According to r2SCAN, Pd4Cu5Ag [P4/mmm, no. 123] has a Pd 4d orbital occupancy per atom of 9.5, a centroid of the occupied Pd 4d PDOS (E_F = 0) of -2.55 eV, a Cu 3d orbital occupancy per atom of 9.8, a centroid of the occupied Cu 3d PDOS (E_F = 0) of -2.11 eV, an Ag 4d orbital occupancy per atom of 9.8 and a centroid of the occupied Ag 4d PDOS (E_F = 0) of -5.06 eV.
At the r2SCAN level, Sc5GeTe4 [I4/m, no. 87] shows a spectral reflectance R(λ) at 450 nm of 33 %, a spectral reflectance R(λ) at 550 nm of 34 %, a spectral reflectance R(λ) at 633 nm of 32 % and a spectral reflectance R(λ) at 650 nm of 32 %.
At the r2SCAN level, Fe7Co [Pmmm, no. 47] shows a net spin moment of 2.5 μB/atom.
At the r2SCAN level, TiMnRhPt [F-43m] shows a saturation magnetization of 1.05 T and a degree of spin polarisation at the Fermi energy of -1 %.
At the r²SCAN+rVV10 level, Nb2PtSe4S2 [C2/m] shows a (ρλ)_max (worst transport axis) of 970 ×10⁻¹⁶ Ω m².
At the r2SCAN level, Zr3Ni2PtZn3 [P-62m] shows a CIELAB lightness L* of 81, a colour parameter a* of -3, a b* value of 3 and a CIE 1976 a,b chroma of 5.
At the r2SCAN level, ZrOsSi [Pnma, no. 62] shows a V_zz(Zr) of -4.30 ×10²¹ V/m², a η of the EFG at Zr of 0.65, an unsigned quadrupole coupling constant (QCC) of Zr of 18.3 MHz, a highest pure quadrupole resonance frequency of zirconium of 5.13 MHz, a V_zz(Si) of 1.75 ×10²¹ V/m² and a η of the EFG at Si of 0.32.
At the r²SCAN+rVV10 level, Cd2SbCl [I-42d, no. 122] shows an effective mass of electrons of 0.12 m₀.
According to r2SCAN, Zr3NiIr2Zn2In [Amm2] has a ΔE_f of -0.7 eV atom⁻¹.
At the r2SCAN level, Sr2LaRhO6 [P2_1/c, no. 14] shows an average QTAIM charge of Sr of 1.62 e, an average QTAIM charge of La of 2.06 e, an average QTAIM charge of Rh of 1.85 e and an average QTAIM charge of O of -1.19 e.
At the r2SCAN level, Nb6MnGa2 [P-62m, no. 189] shows a V_zz(Mn) of 5.26 ×10²¹ V/m², a η of the EFG at Mn of 0.00, an unsigned quadrupole coupling constant (QCC) of Mn of 41.9 MHz, a highest pure quadrupole resonance frequency of manganese of 12.6 MHz, a V_zz(Ga) of 6.41 ×10²¹ V/m² and a η of the EFG at Ga of 0.00.
At the HSE06 level, AgAlCl4 [I-4] shows a computed VBM–CBM gap of 5.2 eV.